Computed values

We ran LDA on Zr3Ti2N5 (space group Immm) and found that its density of states within about 0.2 eV of the Fermi level is 0.364 states/eV per atom. We ran r2SCAN on the (001) facet of KLiCu2Cl4 (space group I222, No. 23) (12.0 Å thin film) and found that its electron affinity is 2.67 eV. We ran HSE06 on tin-site tellurium (Te_Sn) in chalcopyrite CdSnAs2 (1-in-8 replacement) (remark: doubtful: it includes the strain energy of another functional's geometry) and found that its substitution energy is 2.26 eV. When palladium-site silver (Ag_Pd) in LaPdP (space group P63/mmc, No. 194) (1-in-8 replacement) is calculated with HSEsol+SOC (remark: doubtful), the density of states within about 0.4 eV of the Fermi level is 0.417 states/eV per atom.